Calculated properties

| compound | symmetry | functional | largest longitudinal e [C/m²] | largest longitudinal d [pC/N] | largest shear d [pC/N] | size of hydrostatic d [pC/N] | largest longitudinal g [mV m/N] | largest thickness coupling k2 [%] |
|---|---|---|---|---|---|---|---|---|
| orthorhombic SrSi6N8 | #44 | r²SCAN | 1.24 | 4.0 | 6.4 | 4.4 | 33.3 | 3.7 |
| monoclinic Ag2In2GeS6 | #9 | r²SCAN | 0.41 | 9.8 | 14.0 | 3.3 | 102 | 3.1 |
| orthorhombic BeSeO3·H2O | #19 | r²SCAN | 0.08 | 0.9 | 4.3 | 0.0 | 18.3 | 0.3 |
| In3AsTeSe2 | Cm | r2SCAN+rVV10 and r2SCAN | 0.36 | 6.2 | 8.9 | 4.5 | 61.8 | 2.1 |